First-principles data

r²SCAN gives Ni₃AuBi₈ (R3̄) a theoretical E_gap of 0.00 eV.
PBEsol gives LaLuCu₂O₅ (Cm) a theoretical E_gap of 0.00 eV.
HISS predicts that Au₂Ag (Pnma) has a theoretical E_gap of 0.00 eV.
HSE06 predicts that In₂AlAs₂Sb (Cm) has a theoretical E_gap of 0.74 eV.
HSE06 gives the (311) surface plane of Cu3Au-type Pt₃Sn (6.0 Å thin film) a theoretical E_gap of 0.00 eV.
rev-vdW-DF2 gives the (110) surface of Hf3SiC (Cmcm) (9.7 Å film) a theoretical E_gap of 0.00 eV.
vdW-DF-cx predicts that β-TiCu₄ has a theoretical E_gap of 0.00 eV.
HSE06 predicts that a (0001) film of Mg2CuAl (about 13 Å thick (on the ordered crystal's own axes)) has a theoretical E_gap of 0.00 eV.
PBEsol gives FrNa₂Bi (Pmmn) a theoretical E_gap of 0.00 eV.
PBEsol gives the (110) surface of Ti3Cu (P4/mmm) (4.0 Å film) a theoretical E_gap of 0.00 eV.
HSE06 predicts that the (110) surface plane of Ta₅Cu (C2/m) (12.8 Å thin film) has a theoretical E_gap of 0.00 eV.
WC predicts that the (0001) surface plane of SnNi₂Se₃ (P3̄m1) (10.1 Å thin film) has a theoretical E_gap of 0.00 eV.
HSE03+SOC predicts that TaPtZn₂ (P4mm) has a theoretical E_gap of 0.00 eV.
HSE06 gives the (112̄0) surface plane of AuInBi (P6₃mc) (4.5 Å thin film) a theoretical E_gap of 0.00 eV.
HSE06 predicts that the (112̄0) surface plane of Ti₂NAs (R3m) (6.3 Å thin film) has a theoretical E_gap of 0.00 eV.
HSE06 gives Ir₆Zn₅Ge (Cmmm) a theoretical E_gap of 0.00 eV.
LDA predicts that the (010) surface plane of Nb₂WRuO₈ (Cmmm) (3.4 Å thin film) (remark: doubtful: a missing or small moment may come from starting with too little spin, or none) has a theoretical E_gap of 0.00 eV.
HSE06 gives Y5BiSc2O12 (P1) a theoretical E_gap of 4.84 eV.
HSE06+D3 gives Hf₂PtS₃Se₃ (Cm) a theoretical E_gap of 1.46 eV.
GW (G0W0@r2SCAN) gives the (001) surface plane of K₂Pd₃Te₄ (Fmmm) (6.7 Å thin film) a theoretical E_gap of 1.92 eV.
r²SCAN gives the (100) surface of Ag8P (I4/mmm) (8.6 Å film) a theoretical E_gap of 0.00 eV.
M06-HF predicts that ScAsO4 (P21/c) has a theoretical E_gap of 11.77 eV.
r2SCAN+D3(BJ) predicts that the (100) surface plane of YZrAs (I4/mmm) (6.1 Å thin film) has a theoretical E_gap of 0.00 eV.
r2SCAN+SOC predicts that the (100) surface plane of CuHfP₂ (P4/nmm) (10.6 Å thin film) has a theoretical E_gap of 0.00 eV.
LDA gives the (010) surface of AgAuS2 (C2/m) (5.4 Å film) a theoretical E_gap of 0.00 eV.
HSE06 gives the (111) surface plane of Sc₆Sn₂O (Fm3̄m) (5.1 Å thin film) a theoretical E_gap of 0.00 eV.
HSEsol gives a (10-10) film of Li3YAs2 (about 11 Å thick (on the ordered crystal's own axes), with Na for the outermost Li) a theoretical E_gap of 0.56 eV.
HSE06 gives the (110) surface plane of Y₂CuO₄ (Cmce) (4.9 Å thin film) a theoretical E_gap of 0.00 eV.
mBEEF predicts that ZrTiB (Cm) has a theoretical E_gap of 0.00 eV.
r²SCAN gives the (112̄0) surface plane of GaAl₂B₂As₅ (R3m) (7.5 Å thin film) a theoretical E_gap of 1.13 eV.
HSE06 gives the (001) surface of orthorhombic TlO4Cl (Pnma) (3.7 Å film) a theoretical E_gap of 5.90 eV.
PBEsol gives the (0001) surface plane of MgFe₆Ge₄ (R3̄m) (6.5 Å thin film) a theoretical E_gap of 0.00 eV.